Formula, Symmetry, Case, Theory, Remark, Interstitial F–vacancy binding energy without zero-point correction (positive = attractive) [eV], ZPE-corrected binding energy of interstitial fluorine to the vacancy (positive for attraction) [eV]
RuTi, #221, "V_Ti–F complex, F next to 1 Ru and 4 Ti, one Ru atom moved from its own site to a site of Ti", r2SCAN meta-GGA, not checked against measurements, 2.25, 2.25